compound	case	method	remark	result
bare Mo(110) versus amorphous Al2O3 with 7.2 F per nm²	initial uptake of MoF6 with no inhibitor, p_precursor = 10 Pa	transition-state theory on optB88-vdW//r2SCAN+rVV10 (no better than guessing on published processes)	r2SCAN+rVV10 missed its lab check on sticking probabilities; first steps on ideal surfaces, not a film's selectivity; one patch of a glass that a learned potential made; the limits are for a further step that takes 1 s or no time; the slab has a lower form; this approach missed its lab check on selectivity; uptake on Mo(110) may be too high; uptake on fluorinated Al2O3 is rough	lower limit of log10 of the uptake rate on Mo(110) over that on fluorinated Al2O3 (400 °C) 0.0; lower limit of log10 of the uptake rate on Mo(110) over that on fluorinated Al2O3 (550 °C) 0.0; upper limit of log10 of the uptake rate on Mo(110) over that on fluorinated Al2O3 (400 °C) 2.5; upper limit of log10 of the uptake rate on Mo(110) over that on fluorinated Al2O3 (550 °C) 5.0
gaseous IrClBr⁺	quintet, cation of: bromochloroiridium	ωB97X-D3(BJ)	a ground state's spin is unsure	harm. freq. (mode 1/3, ascending) 23 cm^-1; harm. freq. (mode 2/3, ascending) 320 cm^-1; harm. freq. (mode 3/3, ascending) 467 cm^-1
the transition state of the gas-phase ligand exchange Co(CH2CHCH2)(CO)3 + BH3 → CoH(CO)3 + BH2CH2CHCH2	singlet path, step 1 of 2	ωB97X-D3(BJ)	-	r_Co–C (bond cleaved in the reaction) 1.96 Å; Mayer bond order of the Co–C bond broken in the reaction 1.68; r_B–H (bond cleaved in the reaction) 1.22 Å; Mayer bond order of the B–H bond broken in the reaction 0.81; d(Co–H) for the bond formed by the reaction 2.46 Å; cobalt-hydrogen bond order from Mayer analysis for the bond that the reaction forms 0.10
Sn-doped InGaZnO4 (R3m, 4% of Ga sites, 4.9×10²⁰ cm⁻³)	Ga and Zn ordered into separate layers, periodic impurities in the neutral charge state, lattice vectors from r2SCAN before doping, SOC off	TASK on r2SCAN geometries	the same calculation in HSE06 missed its lab check	Fermi energy EF above the valence-band maximum (VBM) 3.254 eV; blue shift of the absorption edge 0.592 eV; m*_opt (electrons) 0.373 m₀; unscreened free-carrier plasma energy 1.35 eV